Within ωB97X-D3(BJ), gaseous SiI3⁺ (singlet, cation of: triiodosilyl radical) is found to have a zero-point energy of 0.100 eV.
gaseous Mo(EtCp)2H⁻ (singlet, anion of: bis(ethylcyclopentadienyl)hydridomolybdenum) was studied in ωB97X-D3(BJ), where its zero-point energy equals 7.836 eV.
gaseous MoCl4I (name: tetrachloroiodomolybdenum) was studied in ωB97X-D3(BJ), where its zero-point energy equals 0.170 eV, its harmonic wavenumber of the lowest-frequency vibration equals 29 cm-1 and its maximum harmonic vibrational wavenumber equals 446 cm-1.
Within ωB97X-D3(BJ), gaseous ZnHCl⁻ (doublet, anion of: chlorohydridozinc) is found to have a zero-point energy of 0.137 eV.
gaseous SnBr4⁻ (doublet, anion of: tin tetrabromide) was studied in ωB97X-D3(BJ), where its zero-point energy equals 0.066 eV, its harmonic wavenumber of the lowest-frequency vibration equals 24 cm-1 and its maximum harmonic vibrational wavenumber equals 234 cm-1.
Within ωB97X-D3(BJ), gaseous BH(OH2) (name: aquahydridoboron) (remark: a structure keeps a stray imaginary mode; the neutral has a lower form) is found to have a zero-point energy of 0.897 eV and a maximum harmonic vibrational wavenumber of 3911 cm-1.
gaseous Nb(SH)5⁺ (doublet, rearranged, cation of: pentakis(sulfanyl)niobium) was studied in ωB97X-D3(BJ), where its zero-point energy equals 1.343 eV.
gaseous CrO2F2⁺ (doublet, cation of: difluorodioxochromium) was studied in ωB97X-D3(BJ), where its zero-point energy equals 0.284 eV, its harmonic wavenumber of the lowest-frequency vibration equals 240 cm-1 and its maximum harmonic vibrational wavenumber equals 986 cm-1.